formula; symmetry; theory; result
KInMo2O8; Pnma; HSE06; "computed direct band gap 5.32 eV; computed E_gap with SO coupling 5.30 eV"
Hf₃N₂O₃; #36; HSE06; "computed direct band gap 4.68 eV; computed E_gap with SO coupling 4.56 eV; computed smallest direct gap including spin–orbit coupling (SOC) 4.64 eV"
Br₈GeSn₃; #166; HSE06; "computed direct band gap 2.67 eV; computed E_gap with SO coupling 2.61 eV; computed smallest direct gap including spin–orbit coupling (SOC) 2.61 eV"
CeMgO₈Pa₂; #119; HSE06; "computed direct band gap 3.67 eV; computed E_gap with SO coupling 3.59 eV; computed smallest direct gap including spin–orbit coupling (SOC) 3.59 eV"